Simulation summary

ZrCu2Ge2 in I4/mmm by HSE06 hybrid DFT → E_form -0.35 eV/atom
Ba2MgO2Cl2 in C2/m by r2SCAN meta-GGA → E_form -2.78 eV/atom
Pd2GeO6 in C2/m, monoclinic by RPA@r2SCAN → E_form -0.81 eV/atom
Co2ZnTi3 in P4/mmm, tetragonal by HSE06 hybrid DFT → E_form -0.06 eV/atom
TlLuK2I6 in R3, rhombohedral by r2SCAN meta-GGA → E_form -1.59 eV/atom
Al6GaN3P4 in R3m, rhombohedral by r2SCAN meta-GGA → E_form -0.65 eV/atom
TiHf2N2 in R-3m, rhombohedral by rev-vdW-DF2 → E_form -1.65 eV/atom
GaTiZr4 in P4/mmm, tetragonal by r2SCAN meta-GGA → E_form -0.15 eV/atom
BAl4As4Sb in Imm2, orthorhombic by GGA-PBEsol → E_form -0.12 eV/atom
Ag2PdZr in I4/mmm, tetragonal by HSE06 hybrid DFT → E_form -0.29 eV/atom
CaCo2SiSn in I4mm, tetragonal by GGA-PBEsol → E_form -0.45 eV/atom
A15 PdV3 by DFT-LDA → E_form -0.16 eV/atom
ZrW2S5Se in Cm by HSE06 hybrid DFT (remark: doubtful: it includes the strain energy of another functional's geometry) → E_form -0.92 eV/atom
K2Cs2OBr2 in I4/mmm, tetragonal by DFT-LDA (remark: doubtful: it includes the strain energy of another functional's geometry) → E_form -1.71 eV/atom
MnSiAl in P4_2/mmc, tetragonal by r2SCAN meta-GGA (remark: doubtful) → E_form -0.16 eV/atom
Nb2MoRu in P4/mmm by vdW-DF2 → E_form -0.26 eV/atom
Na2LaSbTe4 in P2/m by PET-OMat-S (machine-learned potential) → E_form -0.93 eV/atom
ordered InAs0.8P0.2 in Imm2, orthorhombic by r2SCAN+D3(BJ) → E_form -0.37 eV/atom
LuHCl in R-3m, rhombohedral by r2SCAN+D3(BJ) → E_form -1.62 eV/atom
CaY2Te3 in P-3m1 by r2SCAN+rVV10 → E_form -1.69 eV/atom
Mg5CaN4 in C2, monoclinic by r2SCAN meta-GGA → E_form -0.85 eV/atom
ordered Ba0.25Sr0.75Mg in Im-3m, cubic by vdW-DF3-opt2 → E_form -0.08 eV/atom
AlIn3P3Sb in Cm, monoclinic by GGA-PBEsol → E_form -0.20 eV/atom
VCrB in Ima2 by LAK (remark: doubtful: it includes the strain energy of another functional's geometry) → E_form -0.29 eV/atom